First-principles data

Formula & Symmetry & Case & Theory & Remark & Result \\
\hline
gas-phase dissociation SiPh(OMe)2 → SiPh(OMe) + OCH3 & - & - & PBE0-D3(BJ)//ωB97X-D3(BJ) & not checked against measurements & bond dissociation energy at 0 K 3.19 eV \\
β-Si3N4(0001) with 6.0 F and 6.0 NH per nm², after replacing 4.0 N per nm² by 3 F each & - & 1.50 nm² cell & HSE06//r²SCAN+rVV10 & a rebuilt layer, which a real surface needn't reach & highest occupied level of the slab's upper half (relative to vacuum) -8.24 eV; lowest unoccupied level of the slab's upper half (relative to vacuum) -1.77 eV \\
Si-terminated TiSi(210) slab with SiHI$_3$ adsorbed (bulk axes b < c < a) & - & - & rev-vdW-DF2 & an adsorbate has partly split; some starts fell apart, so it may be short-lived & shortest bond from adsorbate I to surface Ti 2.86 Å; shortest bond from adsorbate Si to surface Ti 2.63 Å; shortest bond from adsorbate Si to surface Si 2.81 Å; longest I-Si bond length within the adsorbate 3.01 Å; Si-H bond length within the adsorbate 1.50 Å \\
Rh & Fm-3m & under a constant hydrostatic tension of 2 GPa, in tension along [100], other stresses relaxed, stress and strain counted from the hydrostatic state & r2SCAN meta-GGA & run without spin, though a magnetic state lies lower at the highest stress; past the first instability in r2SCAN & true tensile stress (at 12.5% tensile strain) 29.6 GPa; true tensile stress (at 15% tensile strain) 31.7 GPa; true tensile stress (at 17.5% tensile strain) 32.5 GPa; true tensile stress (at 20% tensile strain) 33.3 GPa; true tensile stress (at 22.5% tensile strain) 34.0 GPa; true tensile stress (at 25% tensile strain) 34.5 GPa \\
clean Ti(0001) & - & reaction MoCl5 → MoCl4* + Cl* (dissociative adsorption), 1.19 nm² simulation cell & RPBE//r²SCAN+rVV10 & not checked against measurements; its electronic state is in doubt; r2SCAN+rVV10's magnetism here may be an artefact & adsorption energy before reaction (negative if bound) -6.52 eV; reaction energy (from the separated reactants to the product) -8.12 eV \\
gas-phase dissociative ionization e⁻ + Si(OMe)3(OtBu) → Si(OMe)2(OtBu) + OCH3⁺ (rearranged) + 2 e⁻ & - & - & ωB97M-V//ωB97X-D3(BJ) & not checked against measurements & thermochemical threshold energy at 0 K 12.55 eV \\
gas-phase dissociative electron attachment e⁻ + InMe(NH3) → In(NH3)⁻ (as loosely held pieces) + CH3 & - & - & PBE0-D3(BJ)//ωB97X-D3(BJ) & not checked against measurements & thermochemical threshold energy at 0 K 1.94 eV \\
amorphous In-Ga-Zn oxide (In:Ga:Zn = 1:4:1) & - & Ga atom (bonded to 5 O at 1.89 to 2.01 Å), defect-free, quenched sample 2 & LAK on r²SCAN geometries & such values missed their lab check; a learned potential made the glass & quadrupole coupling C_Q of ⁷¹Ga -18.0 MHz \\